Calculated properties

With phonons alone in r²SCAN, at 300 K, we obtain for YIn₇ [#225] an electron mean free path λ at 300 K (r2SCAN) of 5.2 nm. With DFT-HSE06, we obtain for Sc₂SeS₂ [#70] a theoretical band gap of 1.62 eV. Calculations on Zn₃In₂Te₆ [#5] with r²SCAN+rVV10 yield a volume per atom of 31.5 Å³/atom. With DFT-r2SCAN, we obtain for Gd₃GaO [#221] a rigidity modulus of 48 GPa and an E-modulus of 121 GPa. Calculations on Mn₃O₂F₄ [#136] with r²SCAN+U yield a rigidity modulus of 40 GPa and an E-modulus of 106 GPa. Calculations on UZrC₂ [#166] with DFT-r2SCAN yield a total magnetic moment per atom of 0.00 μB/atom. Calculations on Nb₄AlC₃ [#194] with r²SCAN with the coupling to phonons yield an electronic heat capacity coefficient calculated with r2SCAN, after any correction for spin-orbit interaction of 7.21 mJ/(mol K²). Calculations on LuTiTaO₆ [#14] with PBE0 yield a total magnetic moment per atom of 0.00 μB/atom.